[r2SCAN+D3(BJ)-ATM] ordered CdS0.25Se0.75 (Amm2), V_Cd (q = 0) (next to 4 Se), supercell size: 32 atoms (remark: doubtful: the moment doesn't fit the electron count, so bands are partly filled on this k-mesh): net spin magnetic moment per cell = 1.684 μ_B, largest single-site spin moment (m_max) = 0.257 μ_B
[N12] Fe2PtNi (I4/mmm), Al_Fe, 1 out of 16 (remark: doubtful): net spin magnetic moment per cell = 45.96 μ_B
[GGA-PBEsol] Sc2ZnVO6 (P1), neutral Sc vacancy (site 1 of 2), 30-atom cell: net spin magnetic moment per cell = 0.000 μ_B, largest single-site spin moment (m_max) = 0.000 μ_B
[PBEsol+U] barium metavanadate (C2/m), v_V (q = 0), supercell size: 27 atoms: net spin magnetic moment per cell = 3 μ_B, largest single-site spin moment (m_max) = 0.967 μ_B
[GGA-PBEsol] Cd2Zn2Se3Te (R3m), Cu_Cd (site 1 of 2), 1 out of 8 (remark: doubtful): net spin magnetic moment per cell = 0.186 μ_B, largest single-site spin moment (m_max) = 0.050 μ_B
[r2SCAN+rVV10] α-V2O5 (Pmmn), Mn substituting for V, 1 in 8: net spin magnetic moment per cell = 2 μ_B
[GGA-PBEsol] MgV2O5 (Cmcm), Cd_V, 8.33% Cd doping: net spin magnetic moment per cell = 9 μ_B, largest single-site spin moment (m_max) = 0.720 μ_B
[r2SCAN+rVV10] kesterite copper zinc tin selenide, Ni_Cu (site 1 of 2), 1 out of 8: net spin magnetic moment per cell = 1.074 μ_B, largest single-site spin moment (m_max) = 0.893 μ_B